Calculated properties

## an N vacancy near the interface of pseudomorphic Al0.25Ga0.75N on GaN(0001), 4.2 Å into the GaN from interface 1, the Ga face, (0001), of GaN against Al0.25Ga0.75N, total charge +2, reaction: H in the N vacancy → the vacancy + H on a nearby anion
HISS + transition-state theory with a kT/h prefactor results
remark: one path at one site in one model; not checked against measurements
base-10 logarithm of the zero-point-corrected forward rate in s⁻¹ at 125 °C: -21.0
base-10 logarithm of the zero-point-corrected forward rate in s⁻¹ at 400 °C: -6.9

## NiAl (space group Pm-3m), vacancy-mediated yttrium diffusion, starting from Y_Ni + V_Ni, lowest-energy pair with Y moved to the Al site
optB86b-vdW on r2SCAN geometries results
remark: not checked against measurements; an upper bound; activation energies built on it missed their lab check
3D migration barrier: 2.49 eV
highest transition-state energy among the impurity hops, referenced to the ground-state impurity–vacancy complex: 0.67 eV

## rhombohedral BaTiO3 (space group R3m), substitutional platinum on the titanium site (Pt_{Ti})
DD-RSH-CAM results
remark: spin-orbit coupling matters here, and is left out; less sure for a partly filled d or f shell; the carriers may be the host's own; a charge may not be stable
trap level Et − Ev (+4/+2): 1.05 eV
trap depth Ec − Et (+4/+2): 4.14 eV

## NF3 on hydroxylated β-Ga2O3(010) (5.8 terminal and 5.8 bridging OH per nm²), coverage 0.73 per nm², reacted: split into NOF (with O from the surface, unbound) and 2 × F (on Ga), 2 F-N bonds opened
RPBE-D3//r2SCAN+rVV10 results
remark: not checked against measurements; other products may be lower
reactive chemisorption energy, gas-phase reference (negative = exothermic): -4.24 eV

## a regular Si-Si bond near the interface of Si4O5N2 on Si(001), 1.0 Å into the Si from interface 1, total charge 0, reaction: Si-Si + H2S → Si-SH + H-Si
HSE06 + transition-state theory with a kT/h prefactor results
remark: one path at one site in one model; not checked against measurements
base-10 logarithm of the zero-point-corrected forward rate in s⁻¹ at 125 °C: -8.6
base-10 logarithm of the zero-point-corrected forward rate in s⁻¹ at 400 °C: 0.4
decadic logarithm of the ZPVE-corrected rate constant of the reverse reaction in s⁻¹ at 125 °C: 0.0
decadic logarithm of the ZPVE-corrected rate constant of the reverse reaction in s⁻¹ at 400 °C: 5.5

## (101)-oriented alpha-cristobalite SiO2 with a silanol number of 4.9 OH/nm2 (all single silanols), reaction O-Ga(NMe2)2* + H2O → O-Ga(NMe2)(OH)* + HNMe2 (co-reactant's ligand exchange; following O-H* + Ga(NMe2)3 → O-Ga(NMe2)2* + HNMe2; the grafted Ga is bonded to one O and one OH of the surface), calculated in a cell of 1.63 square nanometers
rev-vdW-DF2//r2SCAN+rVV10 results
remark: not checked against measurements
reactant adsorption energy (negative if bound): -0.89 eV
final-state energy with the by-product desorbed, referenced to the isolated reactants: -0.12 eV
net energy change from isolated reactants to isolated products at the most favorable site examined: -0.19 eV
energy of the adsorbed products relative to the separated reactants, prior to desorption: -1.28 eV
energy of desorption of the volatile reaction product: 1.16 eV

## Si-I, sodium–carbon complex (Na_{i}–C_{Si}), overall spin moment 0 μB when the defect charge is +1, 1 μB when it is 0
HISS results
remark: one charge is never the lowest (negative U); the pair isn't bound at some charges; one vibration describes it poorly; such values missed their lab check
Huang–Rhys factor for lattice relaxation after the charge-state change 0 → +1, evaluated in charge state +1: 28
energy of the effective phonon mode at charge +1, 1D configuration coordinate for the +1/0 transition: 41 meV
energy of the effective phonon mode at charge 0, 1D configuration coordinate for the +1/0 transition: 18 meV

## Ga at the coincidence interface of Cu(111) with cubic (3C) SiC(111) terminated by Si, on the most loosely packed Cu site, 0.72 nm²/solute, 13:9 matched surface cells, rotated 13.9°, SiC strained by -1.4%/-1.4%
r²SCAN results
remark: not checked against measurements; an idealized interface, with no sites tried inside the SiC
dopant or impurity segregation energy, bulk Cu substitutional site as zero (negative if trapped): 0.14 eV